MgIn₂SiN₄ (I-42m, tetragonal), under biaxial strain of +2.4% in the (001) plane, other dimensions fixed by DFT (r2SCAN) → harmonic mean of the directional hole effective masses 0.931 m_0, energy difference ΔE with respect to the unstrained lattice 14.88 meV atom⁻¹, half-trace of the in-plane stress tensor (compression negative) 7.604 GPa
calcium manganese sulfide (Ca₂MnS₃) (P-3m1, trigonal) by DFT (r2SCAN) (remark: not the ground state) → harmonic mean of the directional hole effective masses 0.590 m_0, GH 39.84 GPa, polycrystalline Young's modulus (Hill) 100.2 GPa, c11 119.5 GPa, c12 45.07 GPa, c13 42.66 GPa
AgGaP₂Se₆ (P-31c, trigonal), (0001) biaxial strain, ε = +0.5% by r2SCAN+D3(BJ) (remark: doubtful) → harmonic mean of the directional hole effective masses 0.946 m_0
C13H11Br2N2Sb (Cm) by DFT (r2SCAN) (remark: doubtful) → harmonic mean of the directional hole effective masses 4.911 m_0
K2PdF6 (Fm-3m) by r2SCAN+SOC (remark: doubtful) → harmonic mean of the directional hole effective masses 6.672 m_0
YBrClI (P-1, triclinic) by DFT-LDA (remark: doubtful) → harmonic mean of the directional hole effective masses 3.683 m_0
C₈H₅ClN₄ (P-1, triclinic), under biaxial strain of +1% in the (001) plane, other dimensions fixed by r2SCAN+D3(BJ) (remark: doubtful: a control may not isolate what it is meant to, or may not be quite as described) → harmonic mean of the directional hole effective masses 2.191 m_0
FePSe (P2₁/c, monoclinic), +1.5% [001] uniaxial strain by GAM (remark: doubtful: the gap is so narrow that the bands may be inverted) → harmonic mean of the directional hole effective masses 0.920 m_0
rocksaline MgMoN₂, +0.5% [11-20] uniaxial strain by DFT (PBEsol) → harmonic mean of the directional hole effective masses 0.409 m_0, energy difference ΔE with respect to the unstrained lattice 0.313 meV atom⁻¹, σ (uniaxial, tension positive) 2.493 GPa
Mg6S3SeTe2 (Cm) by DFT (PBEsol) (remark: doubtful) → harmonic mean of the directional hole effective masses 0.545 m_0
Mg2CdZnTe4 (Cm) by HLE17 → harmonic mean of the directional hole effective masses 0.554 m_0
magnesium cadmium zinc telluride (MgCd₅ZnTe₇) (R3m, rhombohedral), +2% strain along the [11-20] axis, no transverse cell relaxation by DFT (PBEsol) → harmonic mean of the directional hole effective masses 0.203 m_0, energy difference ΔE with respect to the unstrained lattice 2.277 meV atom⁻¹, σ (uniaxial, tension positive) 1.234 GPa
francium nickel fluoride (Fr₂NiF₆) (Fm-3m, cubic), under biaxial strain of +1.5% in the (001) plane, other dimensions fixed by DFT (PBEsol) → harmonic mean of the directional hole effective masses 3.370 m_0, energy difference ΔE with respect to the unstrained lattice 0.201 meV atom⁻¹, half-trace of the in-plane stress tensor (compression negative) 0.605 GPa
2H-ScCuO₂ (P6₃/mmc, hexagonal), +0.75% [0001] uniaxial strain by GLLB-SC (remark: doubtful) → harmonic mean of the directional hole effective masses 5.127 m_0
BTe (Fmm2, orthorhombic) by DFT-LDA (remark: doubtful) → harmonic mean of the directional hole effective masses 0.279 m_0
SrAg₂SeTe (P3m1, trigonal) by DFT (r2SCAN) → harmonic mean of the directional hole effective masses 0.299 m_0